Simulation summary

compound & space group & system & functional & remark & result \\
\hline
c-boron phosphide & - & -1.6% uniaxial strain parallel to [001] & GFN1-xTB (tight binding) & - & energy difference ΔE with respect to the unstrained lattice 2.493 meV per atom; uniaxial stress σ (positive in tension) -4.166 GPa \\
half-Heusler TiIrAs & - & (001)-plane biaxial strain: -1% & LDA & - & energy difference ΔE with respect to the unstrained lattice 2.584 meV per atom; avg. in-plane stress (+ = tension) -2.239 GPa \\
BaPt2As & #122 & -3% uniaxial strain parallel to [110] & HISS & - & energy difference ΔE with respect to the unstrained lattice 2.436 meV per atom; uniaxial stress σ (positive in tension) -0.953 GPa \\
Sc2GaN3 & #139 & (001) biaxial strain, ε∥ = +2%, ε⊥ = 0 & PBEsol & - & energy difference ΔE with respect to the unstrained lattice 12.05 meV per atom; avg. in-plane stress (+ = tension) 8.536 GPa \\
LiNbO3-type magnesium titanate & #161 & -1% uniaxial strain parallel to [11-20] & r2SCAN & - & energy difference ΔE with respect to the unstrained lattice 0.822 meV per atom; uniaxial stress σ (positive in tension) -2.569 GPa \\
ordered InTe0.5S0.5 & #31 & +1% uniaxial strain parallel to [001] & LDA & doubtful: it relaxed to a cell whose proportions differ from the given one's by over 8% & energy difference ΔE with respect to the unstrained lattice 0.668 meV per atom; uniaxial stress σ (positive in tension) 0.789 GPa \\
Li2InAlSeS3 & P1 & +1.6% biaxial strain in the (001) plane, other dimensions held & BEEF-vdW & - & energy difference ΔE with respect to the unstrained lattice 2.674 meV per atom; avg. in-plane stress (+ = tension) 1.230 GPa \\
zincblende cadmium selenide & - & +3% [110] uniaxial strain, lateral dimensions fixed & r2SCAN & - & energy difference ΔE with respect to the unstrained lattice 6.085 meV per atom; uniaxial stress σ (positive in tension) 2.210 GPa \\
ordered Sn0.6Ge0.2Si0.2 & #160 & shear strain of +1.8% between the [1-100] and [0001] directions & r2SCAN & - & energy difference ΔE with respect to the unstrained lattice 0.886 meV per atom; shear stress component 0.534 GPa \\
ordered AuBr0.5I0.5 & #113 & +1% [110] uniaxial strain, lateral dimensions fixed & r2SCAN+D3(BJ) & - & energy difference ΔE with respect to the unstrained lattice 0.240 meV per atom; uniaxial stress σ (positive in tension) 0.246 GPa \\
NaSrAlH6 & #216 & shear strain of +3% between the [001] and [110] directions & r2SCAN & - & energy difference ΔE with respect to the unstrained lattice 0.833 meV per atom; shear stress component 0.792 GPa \\
ZrAuAl & #216 & (001) biaxial strain, ε∥ = +2%, ε⊥ = 0 & PBEsol & - & energy difference ΔE with respect to the unstrained lattice 13.83 meV per atom; avg. in-plane stress (+ = tension) 5.229 GPa \\
ST12 germanium & - & (001) biaxial strain, ε∥ = +3%, ε⊥ = 0 & PBEsol & - & energy difference ΔE with respect to the unstrained lattice 18.71 meV per atom; avg. in-plane stress (+ = tension) 4.554 GPa \\
Sr2OIBr & Ima2 & +0.75% biaxial strain in the (100) plane & vdW-DF-cx & - & energy difference ΔE with respect to the unstrained lattice 0.618 meV per atom; avg. in-plane stress (+ = tension) 0.431 GPa \\
gadolinium tantalate (GdTaO4) & #13 & (001)-plane biaxial strain: +1% & PET-OMat-S (machine-learned potential) & - & energy difference ΔE with respect to the unstrained lattice 1.790 meV per atom; avg. in-plane stress (+ = tension) 2.135 GPa \\
VPtGe & #11 & (100)-plane biaxial strain: +4.5% & PET-OMat-S (machine-learned potential) & - & energy difference ΔE with respect to the unstrained lattice 34.02 meV per atom; avg. in-plane stress (+ = tension) 7.151 GPa \\